Computed values

compound, space group, system, functional, remark, result, experimental value
ScHfB₄, P6/mmm, spin-orbit: if heavy, "the bands' velocities (r2SCAN, with PBEsol's spin-orbit correction)", -, r2SCAN plasma energy including any spin-orbit correction 5.50 eV, -
Mg3W3Si4O10S6F2, Cm, -, r2SCAN+rVV10, -, magnetic moment 0.0 μB per atom, -
Ba₃Ru₄O₁₂, Im-3m, -, DFT-r2SCAN, -, magnetic moment 0.0 μB per atom, -
Mg₂Mo₃O₈, P6₃mc, temperature: 300, "Boltzmann equation in PET-MAD, on a structure that the potential relaxed and DFT didn't", -, "coherence fraction κC/κL at 300 K (MLIP, BTE) 2.12 %; four-phonon scattering fraction for heat-carrying phonons at 300 K (BTE, MLIP) 2.8 %; MLIP-BTE mean free path Λ50 at 50% thermal conductivity accumulation at 300 K 72.3 nm; lattice thermal conductivity κa at 300 K (Boltzmann transport, ML potential) 19.61 W/m·K; lattice thermal conductivity κb at 300 K from BTE calculations with an ML potential 19.61 W/m·K; κph ∥ c (300 K, BTE, ML potential) 9.42 W/m·K", -
PbBi6O12, P-1, (001) surface, DFT-r2SCAN, -, ionization energy 5.2 eV, -
rutile HfO2, P42/mnm, "temperature: 300, grain: 20", DFT-r2SCAN, -, "largest eigenvalue of κ_lat (r2SCAN, phonon BTE, T = 300 K) 34.47 W/m·K; isotropic average of the lattice thermal conductivity tensor at 300 K without isotopic disorder (phonon Boltzmann equation, r2SCAN meta-GGA) 26.54 W/m·K; Γ_4ph/Γ_total of heat-carrying phonons at 300 K (r2SCAN, BTE) 5.3 %; phonon mean free path at which the normalized cumulative κL reaches 0.5 (BTE with r2SCAN, T = 300 K) 54.3 nm; r2SCAN phonon thermal conductivity in the a direction at 300 K from Boltzmann transport theory 22.34 W/m·K; BTE-calculated b-direction phonon thermal conductivity κph at 300 K in r2SCAN 22.34 W/m·K", HfO2 (phase not stated): thermal conductivity = 1.73 W/(m K) (ceramic)
La₃ZnTiS₇, P6₃, "gap: HSE06, wavelength: 589, thickness: 30", DFT-r2SCAN, -, calculated Kane parameter Ep for the transition across the lowest direct bandgap 0.01 eV, -
Ba₃Bi₄O₁₂, Im-3m, -, DFT-r2SCAN, -, theoretical density 7.63 g/cc; energy relative to the most stable decomposition products 21 meV per atom; cohesive energy 4.34 eV atom⁻¹; density of states at the Fermi level 0.08 per eV per atom, -
BeIn₆As₄Se₄, P-42m, -, r2SCAN+rVV10, -, bulk modulus 51 GPa, -
Sr₃Be₄Si₄B₄O₂₁, P2₁, -, DFT-r2SCAN, -, cell volume per atom 10 Å³ per atom, -
Lu₂SiPO₆N, Cm, -, DFT-HSE06, -, heat of formation -2.9 eV atom⁻¹, -
ScHfTi, P-6m2, -, "r2SCAN, from the Fermi surface", -, mean plasma energy ħω_p 2.66 eV, -
MoBO₃, R-3c, -, r2SCAN+U, -, "maximum local moment m_max 1.82 Bohr magnetons; saturation magnetization 0.00 T; lowest energy among non-FM spin configurations, referenced to FM -9 meV per magnetic atom", -
Cs2RbInBiAs, C2/m, temperature: 300, "Boltzmann equation in PET-MAD, on a structure that the potential relaxed and DFT didn't", -, "coherence fraction κC/κL at 300 K (MLIP, BTE) 23.00 %; four-phonon scattering fraction for heat-carrying phonons at 300 K (BTE, MLIP) 17.1 %; MLIP-BTE mean free path Λ50 at 50% thermal conductivity accumulation at 300 K 7.6 nm; lattice thermal conductivity κa at 300 K (Boltzmann transport, ML potential) 0.32 W/m·K; lattice thermal conductivity κb at 300 K from BTE calculations with an ML potential 0.40 W/m·K; κph ∥ c (300 K, BTE, ML potential) 0.24 W/m·K", -
RaZrS₃, Pnma, -, DFT-HSE06, -, calculated direct band gap 1.61 eV, -
hexagonal close-packed Zr (11-22) surface, -, -, r2SCAN+D4, -, work function φ 3.5 eV, Zr (P63/mmc): work function = 4.05 eV (thermionic)
NBrO3, P212121, -, rev-vdW-DF2, -, cell volume per atom 16 Å³ per atom, -
Cu₂S, P4₃2₁2, "temperature: 600, bands: hse06, carriers: holes, doping: 19", phonons at Γ and the response to a field (r2SCAN), -, AMSET input static dielectric constant ε0 14.3; effective PO phonon energy ħω_PO 26 meV, -
KMoOCl₅ (2 0 1) surface, C2/m, -, r2SCAN+rVV10, -, specific surface energy 0.1 J/m², -
TiV₂B₄, Immm, -, DFT-r2SCAN, -, intrinsic resistivity at 300 K 11 uOhm cm, -
CaV₂O₆, P312, -, r2SCAN+U, -, heat of formation -2.6 eV atom⁻¹, "CaV2O6 (C2/m): formation enthalpy = -2329.3 kJ/mol (single crystal, 298 K)"
K₉NaNi₅O₁₀, I4, -, r2SCAN+U, -, cell volume per atom 19 Å³ per atom, -
ilmenite TiSnO₃ (0001) surface, -, -, DFT-r2SCAN, -, specific surface energy 0.0 J/m², -
Tb₄PtGa₁₂, Im-3m, -, "PBEsol, quasi-harmonic to first order", -, average linear thermal expansion coefficient at 300 K (PBEsol) 14.7 10⁻⁶/K; PBEsol mean coefficient of linear thermal expansion (CLTE) between 300 and 1000 K 15.2 10⁻⁶/K; thermodynamic Gruneisen parameter γth from PBEsol at T = 300 K 1.80; isochoric thermal pressure coefficient at 300 K calculated with the PBEsol functional 3.96 MPa/K, -
BeSi₃B₂₁As₃, P1, -, r2SCAN+rVV10, -, cell volume per atom 10 Å³ per atom, -
Ga₃N₂O₂F₁₁ (0 2 1) surface, C2/m, -, r2SCAN+rVV10, may be polar, specific surface energy 0.6 J/m², -
Ge₂Te₃, R-3m, -, r2SCAN+rVV10, -, G 8 GPa; elastic modulus 21 GPa, -
BePdSe₂, P-4m2, -, DFT-r2SCAN, -, bulk modulus 85 GPa, -
Y₈Cu₇MgO₂₀, P1, -, r2SCAN+U, -, G 55 GPa; elastic modulus 144 GPa, -
Sn₂GeO₆, P4₂/mnm, -, DFT-r2SCAN, -, G 111 GPa; elastic modulus 285 GPa, -
CaGa₃N₃, R3m, -, DFT-HSE06, -, calculated direct band gap 2.46 eV, -
YTiRuO6, Pna21, -, DFT-r2SCAN, -, G 98 GPa; elastic modulus 250 GPa, -